Computed values

Zn2Cr5(PO4)6 (P-1); r2SCAN+U; mean electron mass 5.30 electron masses
CaY2Ni4Al2 (C2/m); r2SCAN; reflectance (450 nm) 53 %; reflectance (550 nm) 51 %; reflectance (633 nm) 55 %; reflectance (650 nm) 55 %
Co2NiRh (Pmma); r2SCAN; energy of formation 0.0 eV per atom
orthorhombic LiVO(PO<sub>4</sub>)·2H<sub>2</sub>O (Cmce); r2SCAN+U shifted to the HSE06 gap; refractive index at 589 nm (along a) 1.65; refractive index at 589 nm (along b) 1.63; refractive index at 589 nm (along c) 1.78